[PBEsol] Ca₃Cu₃SbPAs [P6̄, no. 174]: energy of formation = -0.7 eV/atom
[PW91] Pb₂SnCd₂Se₅ [R3m, no. 160]: energy of formation = -0.5 eV/atom
[TPSS] IrPt₃Si₄ [Pm, no. 6] (remark: doubtful: it includes the strain energy of another functional's geometry): energy of formation = -0.7 eV/atom
[PBEsol] AgCuPtSn [F4̄3m, no. 216]: energy of formation = -0.1 eV/atom
[PET-OMAD-S (machine-learned potential)] B2AsSb [R3m]: energy of formation = 0.2 eV/atom
[PBEsol] TeTiO₄ [Cmmm, no. 65]: energy of formation = -1.9 eV/atom
[r2SCAN] ordered Ta₀.₄Nb₀.₆N [C2/m, no. 12]: energy of formation = -1.1 eV/atom
[r2SCAN] HfMo₂N₃ [P3̄m1, no. 164] (remark: doubtful): energy of formation = -0.8 eV/atom
[PBE] tetragonal Nb₅Ge₃ (remark: doubtful: it includes the strain energy of another functional's geometry): energy of formation = -0.5 eV/atom
[PBE] In₂GaN₂As [Imm2, no. 44] (remark: doubtful: it includes the strain energy of another functional's geometry): energy of formation = 0.0 eV/atom
[PET-OMat-S (machine-learned potential)] PtNi₃In₄ [R3, no. 146]: energy of formation = -0.2 eV/atom
[PET-OMat-S (machine-learned potential)] MgAl₂ [P3̄m1, no. 164]: energy of formation = 0.0 eV/atom